Simulation summary

With r²SCAN+SOC, we obtain for a HfTi₂Ge₂(1 0 1) slab (P4/mbm, #127) (12.2 Å thick film) (remark: doubtful: it includes the strain energy of another functional's geometry) a surface energy γ of 2.2 J m⁻².

With LDA, we obtain for the (10-11) surface of RuIr4 (R-3m) (9.3 Å film) (remark: doubtful: it includes the strain energy of another functional's geometry) a surface energy γ of 3.8 J m⁻².

With r²SCAN, we obtain for a LaZn₂In(0 0 1) slab (Pmma, #51) (15.3 Å thick film) a surface energy γ of 0.6 J m⁻².

Calculations on an ordered ZnSe₀.₂Te₀.₈(1 0 0) slab (I-4m2, #119) (8.5 Å thick film) with LDA (remark: doubtful: it includes the strain energy of another functional's geometry) yield a surface energy γ of 0.5 J m⁻².

With HSE06, we obtain for the (001) surface of CaTl2Br4 (C2/m) (15.8 Å film) a surface energy γ of 0.1 J m⁻².

With r²SCAN, we obtain for the (010) surface of Sc5GeS5 (C2/m) (7.8 Å film) a surface energy γ of 0.6 J m⁻².

Calculations on the (11-20) surface of HgAsP (R3m) (5.2 Å film) with HSE06 (remark: doubtful: it includes the strain energy of another functional's geometry) yield a surface energy γ of 0.3 J m⁻².

Experiment gives TiO2 (rutile, P42/mnm) a mean surface energy of 2.2 J/m² (surface enthalpy). With vdW-DF-C09, we obtain for the (110) surface of TiO2-II (Pbcn) (10.5 Å film) (remark: doubtful: it includes the strain energy of another functional's geometry) a surface energy γ of 1.4 J m⁻².

Calculations on a MnIr₃(1 1 1) slab (Pm-3m, #221) (8.7 Å thick film) with MACE-MPA-0 (machine-learned potential) yield a surface energy γ of 2.3 J m⁻².

Calculations on the (001) surface of YNbSi (I4/mmm) (15.5 Å film) with HSE06 (remark: doubtful: it includes the strain energy of another functional's geometry) yield a surface energy γ of 0.8 J m⁻².

With r²SCAN+rVV10, we obtain for a KZnP(11-20) slab (P6₃/mmc, #194) (8.1 Å thick film) a surface energy γ of 0.7 J m⁻².

Calculations on a Sr₂Pd₂Bi₃(1 0 0) slab (C2/m, #12) (10.6 Å thick film) with GGA-PBEsol yield a surface energy γ of 0.5 J m⁻².

With HSE06, we obtain for a La₂GaTe(11-20) slab (R-3m, #166) (8.6 Å thick film) (remark: doubtful: it includes the strain energy of another functional's geometry) a surface energy γ of 0.9 J m⁻².

Calculations on a GaGe₂Sb(1 1 0) slab (I-42d, #122) (6.3 Å thick film) with PET-OMat-S (machine-learned potential) yield a surface energy γ of 0.6 J m⁻².

With MACE-MPA-0 (machine-learned potential), we obtain for a γ-tellurium dioxide(1 0 0) slab (8.6 Å thick film) a surface energy γ of 0.4 J m⁻².

With HSE06, we obtain for the (010) surface of Mg2C3 (C2/m) (14.0 Å film) a surface energy γ of 0.7 J m⁻².